Simulation summary

[r²SCAN on HSE06 geometries] α-quartz silica in P3221, C(O)-K(i) pair, charge +1, spin 1, about C1 symmetry, nucleus: Si with 3 O at 1.61 to 1.63 Å and 1 C at 1.82 Å, 1.82 Å from the atom with the most spin: net spin within the atom's Voronoi cell = 0.028 electrons
[HSE06] rutile SnO2 in P42/mnm, Ni on Sn's site, charge -1, spin 3/2, about D2h symmetry, nucleus: Sn with 6 O at 2.04 to 2.09 Å, 3.15 Å from the atom with the most spin, mean of 2 alike (remark: the ground state is unsure): net spin within the atom's Voronoi cell = -0.001 electrons, local s-channel spin population (PAW-sphere projection) = -0.003 electrons, integrated d spin density inside the atomic PAW sphere = 0.001 electrons